Task: estimate the r2SCAN+rVV10 result for CsMgVO4 (space group R3).
Answer: magnetization M 0.0 μB/atom

Task: estimate the r²SCAN result for trigonal MgGa(CN$_{2}$)N (space group P3m1).
Answer: magnetization M 0.0 μB/atom

Task: estimate the r²SCAN result for cubic SrLuTcH$_{6}$ (space group F$\bar{4}$3m).
Answer: magnetization M 0.0 μB/atom

Task: estimate the r2SCAN+rVV10 result for orthorhombic LiSrSb (space group Pnma).
Answer: magnetization M 0.0 μB/atom

Task: estimate the r²SCAN result for trigonal LiLuZnF$_{6}$ (space group P312).
Answer: magnetization M 0.0 μB/atom

Task: estimate the r²SCAN result for KTaO3 (space group Pm-3m).
Answer: magnetization M 0.0 μB/atom

Task: estimate the PBEsol result for cubic Sc$_{3}$SnB (space group Pm$\bar{3}$m).
Answer: magnetization M 0.0 μB/atom

Q: What does r²SCAN give for BaIn (space group Cmcm)?
A: The magnetization M is 0.0 μB/atom.

Task: estimate the PBEsol result for tetragonal MgTiAl$_{2}$ (space group P4/mmm).
Answer: magnetization M 0.0 μB/atom

Task: estimate the r²SCAN result for Cs2Lu2Sn3O10 (space group Cmcm).
Answer: magnetization M 0.0 μB/atom

Q: What does r²SCAN give for SrIr2Ge2 (space group I4/mmm)?
A: The magnetization M is 0.0 μB/atom.

Task: estimate the r²SCAN result for rhombohedral Na$_{2}$ScIO$_{6}$ (space group R$\bar{3}$).
Answer: magnetization M 0.0 μB/atom